1. LiInP2O7 (lithium indium diphosphate) in P21, at 300 K: DFT-r2SCAN lattice thermal conductivity along the a axis within a single 100 nm grain 2.1 W/m·K, intragrain lattice thermal conductivity along b for a grain size of 100 nm 1.9 W/m·K, phonon thermal conductivity in the c direction inside one 100 nm grain 2.0 W/m·K
2. Cd2As3I in C2/c, at 300 K: r2SCAN+rVV10 lattice thermal conductivity along the a axis within a single 100 nm grain 1.1 W/m·K, intragrain lattice thermal conductivity along b for a grain size of 100 nm 1.1 W/m·K, phonon thermal conductivity in the c direction inside one 100 nm grain 0.93 W/m·K
3. GeSbP in Pm, at 600 K: r2SCAN+rVV10 lattice thermal conductivity along the a axis within a single 100 nm grain 2.1 W/m·K, intragrain lattice thermal conductivity along b for a grain size of 100 nm 5.7 W/m·K, phonon thermal conductivity in the c direction inside one 100 nm grain 1.5 W/m·K
4. Zr3Ge in P42/n, at 300 K: DFT-r2SCAN (remark: metallic, and in good metals electrons carry most of the heat; the lattice part leaves out scattering by electrons, so may be too high) lattice thermal conductivity along the a axis within a single 100 nm grain 2.5 W/m·K, intragrain lattice thermal conductivity along b for a grain size of 100 nm 2.5 W/m·K, phonon thermal conductivity in the c direction inside one 100 nm grain 3.5 W/m·K
5. Sc3CrO6 in R-3, at 300 K: r2SCAN+U lattice thermal conductivity along the a axis within a single 100 nm grain 11 W/m·K, intragrain lattice thermal conductivity along b for a grain size of 100 nm 11 W/m·K, phonon thermal conductivity in the c direction inside one 100 nm grain 9.7 W/m·K
6. Ba2MgAs2 in Cmc21, at 600 K: r2SCAN+rVV10 lattice thermal conductivity along the a axis within a single 100 nm grain 1.1 W/m·K, intragrain lattice thermal conductivity along b for a grain size of 100 nm 0.56 W/m·K, phonon thermal conductivity in the c direction inside one 100 nm grain 0.80 W/m·K
7. Ba2Ca2BiSbO in I4mm, at 300 K: r2SCAN+rVV10 lattice thermal conductivity along the a axis within a single 100 nm grain 2.4 W/m·K, intragrain lattice thermal conductivity along b for a grain size of 100 nm 2.4 W/m·K, phonon thermal conductivity in the c direction inside one 100 nm grain 0.69 W/m·K
8. In3CrO6 in R-3, at 600 K: r2SCAN+U lattice thermal conductivity along the a axis within a single 100 nm grain 4.1 W/m·K, intragrain lattice thermal conductivity along b for a grain size of 100 nm 4.1 W/m·K, phonon thermal conductivity in the c direction inside one 100 nm grain 3.3 W/m·K
9. YCuS2 in P2/m, at 300 K: DFT-r2SCAN lattice thermal conductivity along the a axis within a single 100 nm grain 1.3 W/m·K, intragrain lattice thermal conductivity along b for a grain size of 100 nm 2.2 W/m·K, phonon thermal conductivity in the c direction inside one 100 nm grain 1.4 W/m·K
10. TbMoB4 in Pbam, at 600 K: DFT-r2SCAN lattice thermal conductivity along the a axis within a single 100 nm grain 7.1 W/m·K, intragrain lattice thermal conductivity along b for a grain size of 100 nm 6.5 W/m·K, phonon thermal conductivity in the c direction inside one 100 nm grain 7.3 W/m·K
11. KSrVO4 in P212121, at 300 K: DFT-r2SCAN lattice thermal conductivity along the a axis within a single 100 nm grain 1.4 W/m·K, intragrain lattice thermal conductivity along b for a grain size of 100 nm 1.5 W/m·K, phonon thermal conductivity in the c direction inside one 100 nm grain 1.3 W/m·K
12. KNaZnP2O7 in P21/c, at 300 K: DFT-r2SCAN lattice thermal conductivity along the a axis within a single 100 nm grain 1.0 W/m·K, intragrain lattice thermal conductivity along b for a grain size of 100 nm 0.76 W/m·K, phonon thermal conductivity in the c direction inside one 100 nm grain 0.68 W/m·K
13. Ba4GeI4 in C2/m, at 300 K: r2SCAN+rVV10 lattice thermal conductivity along the a axis within a single 100 nm grain 0.48 W/m·K, intragrain lattice thermal conductivity along b for a grain size of 100 nm 1.1 W/m·K, phonon thermal conductivity in the c direction inside one 100 nm grain 0.54 W/m·K
14. La2MnZnAs2O2 in P-4m2, at 600 K: DFT-r2SCAN lattice thermal conductivity along the a axis within a single 100 nm grain 3.6 W/m·K, intragrain lattice thermal conductivity along b for a grain size of 100 nm 3.6 W/m·K, phonon thermal conductivity in the c direction inside one 100 nm grain 1.1 W/m·K
15. MgHfO3 (magnesium hafnate) in R-3, at 600 K: DFT-r2SCAN lattice thermal conductivity along the a axis within a single 100 nm grain 3.1 W/m·K, intragrain lattice thermal conductivity along b for a grain size of 100 nm 3.1 W/m·K, phonon thermal conductivity in the c direction inside one 100 nm grain 2.8 W/m·K
16. AgAlCl5 in C2/c, at 300 K: r2SCAN+rVV10 lattice thermal conductivity along the a axis within a single 100 nm grain 0.41 W/m·K, intragrain lattice thermal conductivity along b for a grain size of 100 nm 0.43 W/m·K, phonon thermal conductivity in the c direction inside one 100 nm grain 0.81 W/m·K
17. Sm3MnGaS7 in P63, at 600 K: DFT-r2SCAN lattice thermal conductivity along the a axis within a single 100 nm grain 0.73 W/m·K, intragrain lattice thermal conductivity along b for a grain size of 100 nm 0.73 W/m·K, phonon thermal conductivity in the c direction inside one 100 nm grain 1.1 W/m·K
18. NiTi2O5 in C2/c, at 300 K: r2SCAN+U lattice thermal conductivity along the a axis within a single 100 nm grain 5.2 W/m·K, intragrain lattice thermal conductivity along b for a grain size of 100 nm 5.4 W/m·K, phonon thermal conductivity in the c direction inside one 100 nm grain 6.9 W/m·K
19. MnGeTeO6 in P312, at 600 K: r2SCAN+U lattice thermal conductivity along the a axis within a single 100 nm grain 4.8 W/m·K, intragrain lattice thermal conductivity along b for a grain size of 100 nm 4.8 W/m·K, phonon thermal conductivity in the c direction inside one 100 nm grain 2.4 W/m·K
20. Sc2CF2 in P-3m1, at 600 K: r2SCAN+rVV10 lattice thermal conductivity along the a axis within a single 100 nm grain 5.6 W/m·K, intragrain lattice thermal conductivity along b for a grain size of 100 nm 5.6 W/m·K, phonon thermal conductivity in the c direction inside one 100 nm grain 2.4 W/m·K
21. AuAlS2 in R-3m, at 600 K: DFT-r2SCAN lattice thermal conductivity along the a axis within a single 100 nm grain 4.9 W/m·K, intragrain lattice thermal conductivity along b for a grain size of 100 nm 4.9 W/m·K, phonon thermal conductivity in the c direction inside one 100 nm grain 5.3 W/m·K
22. Ba3InCl3F6 in P63/m, at 300 K: DFT-r2SCAN lattice thermal conductivity along the a axis within a single 100 nm grain 0.77 W/m·K, intragrain lattice thermal conductivity along b for a grain size of 100 nm 0.77 W/m·K, phonon thermal conductivity in the c direction inside one 100 nm grain 1.5 W/m·K
23. BaAl4O7 in Pmn21, at 600 K: DFT-r2SCAN lattice thermal conductivity along the a axis within a single 100 nm grain 1.3 W/m·K, intragrain lattice thermal conductivity along b for a grain size of 100 nm 1.9 W/m·K, phonon thermal conductivity in the c direction inside one 100 nm grain 2.1 W/m·K
24. Sc2O2S (scandium oxysulfide) in P-3m1, at 300 K: DFT-r2SCAN lattice thermal conductivity along the a axis within a single 100 nm grain 12 W/m·K, intragrain lattice thermal conductivity along b for a grain size of 100 nm 12 W/m·K, phonon thermal conductivity in the c direction inside one 100 nm grain 7.6 W/m·K
25. γ-Fe2WO6, at 300 K: r2SCAN+U lattice thermal conductivity along the a axis within a single 100 nm grain 3.6 W/m·K, intragrain lattice thermal conductivity along b for a grain size of 100 nm 2.2 W/m·K, phonon thermal conductivity in the c direction inside one 100 nm grain 4.5 W/m·K
26. Ba3GdInS6 in R-3c, at 600 K: r2SCAN+rVV10 lattice thermal conductivity along the a axis within a single 100 nm grain 0.77 W/m·K, intragrain lattice thermal conductivity along b for a grain size of 100 nm 0.77 W/m·K, phonon thermal conductivity in the c direction inside one 100 nm grain 1.1 W/m·K
27. Ca3Cu2Zn2P4 in P-3m1, at 300 K: DFT-r2SCAN lattice thermal conductivity along the a axis within a single 100 nm grain 4.9 W/m·K, intragrain lattice thermal conductivity along b for a grain size of 100 nm 4.9 W/m·K, phonon thermal conductivity in the c direction inside one 100 nm grain 2.0 W/m·K
28. Ba2P2TeO9 in P-1, at 300 K: DFT-r2SCAN lattice thermal conductivity along the a axis within a single 100 nm grain 1.1 W/m·K, intragrain lattice thermal conductivity along b for a grain size of 100 nm 1.3 W/m·K, phonon thermal conductivity in the c direction inside one 100 nm grain 1.1 W/m·K
29. BiOF (bismuth oxyfluoride) in Pnma, at 300 K: r2SCAN+rVV10 lattice thermal conductivity along the a axis within a single 100 nm grain 1.4 W/m·K, intragrain lattice thermal conductivity along b for a grain size of 100 nm 2.6 W/m·K, phonon thermal conductivity in the c direction inside one 100 nm grain 1.2 W/m·K
30. CoV2S6 in C2/m, at 600 K: r2SCAN+rVV10 (remark: metallic, and in good metals electrons carry most of the heat; the lattice part leaves out scattering by electrons, so may be too high) lattice thermal conductivity along the a axis within a single 100 nm grain 1.0 W/m·K, intragrain lattice thermal conductivity along b for a grain size of 100 nm 10 W/m·K, phonon thermal conductivity in the c direction inside one 100 nm grain 4.6 W/m·K
31. alpha-zinc phosphate, at 300 K: DFT-r2SCAN lattice thermal conductivity along the a axis within a single 100 nm grain 2.0 W/m·K, intragrain lattice thermal conductivity along b for a grain size of 100 nm 2.1 W/m·K, phonon thermal conductivity in the c direction inside one 100 nm grain 1.3 W/m·K
32. AuAsO4 in C2/c, at 600 K: DFT-r2SCAN lattice thermal conductivity along the a axis within a single 100 nm grain 3.9 W/m·K, intragrain lattice thermal conductivity along b for a grain size of 100 nm 1.4 W/m·K, phonon thermal conductivity in the c direction inside one 100 nm grain 3.6 W/m·K